compound	case	method	vibrational frequency of H in the fixed host (lowest of three modes) [cm⁻¹]	vibrational frequency of H in the fixed host (middle of three modes) [cm⁻¹]	vibrational frequency of H in the fixed host (highest of three modes) [cm⁻¹]
subsurface interstitial H under the Ni/Si-terminated NiSi(111) surface	axes b < a < c, 1.3 H atoms/nm², most stable site 2.15 to 4.3 Å deep	rev-vdW-DF2	577	802	1074